- Zn3Ag7 in No. 12, (001) biaxial strain, ε = -3%: SOGGA11 calculated bandgap energy 0.0 eV
- W3C in No. 62, cell parameters taken from Cr3C: HSE06 hybrid DFT DOS within ~0.4 eV of EF 0.304 states/eV per atom
- SnRb2Cl4 in No. 12: BEEF-vdW ΔEf -1.7 eV/atom
- Ga2In2B4AsP7 in No. 1, ordered, space group P1, 26% unlike pairs: HSE06 hybrid DFT (remark: doubtful: a label or description may not fit the structure that was computed) calculated bandgap energy 1.0 eV
- Hf2Zr2NbS10 in P3m1, +1% biaxial strain in the (0001) plane, other dimensions held: HSE06+D3(BJ) calculated bandgap energy 0.0 eV
- hcp Fe in P63/mmc, +3% uniaxial strain along [1-100]: HSE06 hybrid DFT DOS within ~0.2 eV of EF 0.836 states/eV per atom, Fermi velocity averaged over the Fermi surface 5.057 10⁵ m/s, strain-induced change in total energy 15.04 meV atom⁻¹, σ_uniaxial (tensile > 0) 15.85 GPa
- 36H-SiC in No. 156, uniaxial [0001] strain of +1.5%: HSE06 hybrid DFT mean transverse normal strain -0.127 %
- Zr2W2N3 in C2/m, +1.6% uniaxial strain along [100], other dimensions held: HISS calculated bandgap energy 0.0 eV
- Hf2InP in P63/mmc: DFT-LDA calculated bandgap energy 0.0 eV
- Na3Sc3Ga2N6 in P-6: DFT-LDA (remark: doubtful: it includes the strain energy of another functional's geometry) ΔEf -0.7 eV/atom
- NaRbGeF6 in No. 149: DFT (PBEsol) ΔEf -2.7 eV/atom
- CuHf in Pm-3m: r2SCAN meta-GGA volume 17 Å³/atom
- ZnKP in No. 187: r2SCAN meta-GGA c33 57.10 GPa, c44 16.18 GPa, isotropic Poisson ratio (VRH) 0.216, aggregate compressional wave velocity VP 5.094 km/s, polycrystalline transverse sound velocity 3.066 km/s, Debye temperature from elastic constants 348.7 K
- ZnMgPb2Te4 in No. 6: DFT (PBEsol) hole effective mass (harmonic mean over directions) 0.455 m_0
- ZnCd2S2Se in No. 156, pressure: 1.5 GPa: DFT (PBEsol) wavenumber of the lowest-lying optical phonon at the Brillouin zone centre (negative if imaginary) 33.05 cm⁻¹
- Al4AuNiSr2 in No. 38, (001)-plane biaxial strain: -3%, cell clamped out of plane: r2SCAN meta-GGA mean nearest-neighbour (NN) spacing 2.604 Å, shortest Al–neighbor distance in the first coordination shell 2.394 Å, maximum first-shell bond length around aluminum 2.949 Å